Computed values

crystal & space group & method & result \\
\hline
LiAlS2 (lithium aluminum disulfide) & R3m, rhombohedral & SevenNet-l3i5 (machine-learned potential) & elastic constant C44 3.86 GPa; Poisson's ratio (Hill average) 0.365 \\
In3Al3NP5 & P3m1 & PET-OMat-S (machine-learned potential) & elastic constant C44 34.23 GPa; Poisson's ratio (Hill average) 0.280; Vickers hardness (empirical estimate) 5.918 GPa \\
Ni5Rh4 & I4/mmm, tetragonal & SevenNet-0 (machine-learned potential) & elastic constant C44 105.8 GPa; Poisson's ratio (Hill average) 0.383; longitudinal speed of sound in a polycrystal 5.750 km/s; transverse speed of sound in a polycrystal 2.501 km/s; elastic Debye temperature 361.9 K \\
Bi2MgSn & I-42d, tetragonal & PBEsol & elastic constant C44 14.85 GPa; Poisson's ratio (Hill average) 0.354 \\
ordered Ga0.25Al0.75As0.5Sb0.5 & P3m1, trigonal & PET-OMAD-S (machine-learned potential) & elastic constant C44 25.25 GPa; Poisson's ratio (Hill average) 0.278; Vickers hardness (empirical estimate) 4.373 GPa; longitudinal speed of sound in a polycrystal 4.649 km/s; transverse speed of sound in a polycrystal 2.577 km/s; elastic Debye temperature 288.9 K \\
InGa3P3Sb & P3m1 & PBEsol & elastic constant C44 30.59 GPa; Poisson's ratio (Hill average) 0.273; Vickers hardness (empirical estimate) 5.413 GPa; longitudinal speed of sound in a polycrystal 4.905 km/s; transverse speed of sound in a polycrystal 2.741 km/s; elastic Debye temperature 317.5 K \\
IK2LaO6 & Fm-3m, cubic & PBEsol & elastic constant C44 38.90 GPa; Poisson's ratio (Hill average) 0.285 \\
La2YSb2 & P4/mbm & PET-OMat-S (machine-learned potential) & elastic constant C44 42.65 GPa; Poisson's ratio (Hill average) 0.241; longitudinal speed of sound in a polycrystal 3.897 km/s; transverse speed of sound in a polycrystal 2.277 km/s; elastic Debye temperature 237.6 K \\